First-principles data

AmCmV₂O₈ (I-4m2)
functional: r2SCAN meta-GGA
n-type DOS effective mass: 23 m0
conduction-band effective DOS at 300 K: 2.7e+21 per cm³
energy separation to the next conduction band of the same spin: 0.00 eV
hole density-of-states effective mass: 28 m0
hole effective density of states (Nv) at 300 K: 3.7e+21 per cm³
E(VB) − E(VB−1) in the spin channel of the valence-band maximum: 0.00 eV

iron orthotitanate (C2/c)
functional: r²SCAN+U
n-type DOS effective mass: 1.5 m0
conduction-band effective DOS at 300 K: 4.7e+19 per cm³
energy separation to the next conduction band of the same spin: 0.01 eV
separation between the spin-up and spin-down conduction band minima: 0.11 eV
effective hole mass: 7.4 m0
hole density-of-states effective mass: 7.7 m0

CrTeBr (P3m1)
functional: r²SCAN+rVV10
n-type DOS effective mass: 1.7 m0
conduction-band effective DOS at 300 K: 5.7e+19 per cm³
energy separation to the next conduction band of the same spin: 0.41 eV
separation between the spin-up and spin-down conduction band minima: 1.01 eV
effective hole mass: 0.74 m0
hole density-of-states effective mass: 1.2 m0

Np₃LiK₂S₈ (P1)
functional: r²SCAN+rVV10
n-type DOS effective mass: 5.1 m0
conduction-band effective DOS at 300 K: 2.9e+20 per cm³
energy separation to the next conduction band of the same spin: 0.16 eV
separation between the spin-up and spin-down conduction band minima: 1.08 eV
effective hole mass: 4.5 m0
hole density-of-states effective mass: 2.5 m0